cubic diindium trioxide, In-site Cr, charge +2, spin 1/2, on the In site with 6 O at a mean 2.19 Å, about C2 symmetry, nucleus: Cr with 6 O at 1.73 to 2.24 Å, part of the defect and with the most spin | HSE06 (remark: not checked against measurements) | quadrupole coupling eQVzz/h of ⁵³Cr -9.19 MHz | field-gradient asymmetry η 0.56